Calculated properties

Formula & Space group & System & Theory & Result \\
\hline
titanium molybdenum carbide TiMo2C3 & P6_3/mmc & spin-orbit: if heavy & DFT-r2SCAN & phonon-limited resistivity at 300 K along the best direction in r2SCAN, with any correction for spin-orbit coupling 22.65 μΩ cm; ratio of the highest to the lowest resistivity by direction in r2SCAN, with any correction for spin-orbit coupling 1.37; phonon-limited resistivity at 77 K by Ziman's formula in r2SCAN, with any correction for spin-orbit coupling 1.22 μΩ cm; rise of the phonon-limited resistivity with temperature at 300 K 0.509 % per K; Drude lifetime of the electrons at 300 K in r2SCAN, with any correction for spin-orbit coupling 23.5 fs; plasma energy in r2SCAN, with any correction for spin-orbit coupling 2.89 eV \\
Sc2InC & P63/mmc & spin-orbit: if heavy & DFT-r2SCAN & phonon-limited resistivity at 300 K along the best direction in r2SCAN, with any correction for spin-orbit coupling 12.69 μΩ cm; ratio of the highest to the lowest resistivity by direction in r2SCAN, with any correction for spin-orbit coupling 57.18; phonon-limited resistivity at 77 K by Ziman's formula in r2SCAN, with any correction for spin-orbit coupling 3.67 μΩ cm; rise of the phonon-limited resistivity with temperature at 300 K in r2SCAN, with any correction for spin-orbit coupling 0.355 % per K; Drude lifetime of the electrons at 300 K in r2SCAN, with any correction for spin-orbit coupling 16.1 fs; plasma energy in r2SCAN, with any correction for spin-orbit coupling 4.02 eV \\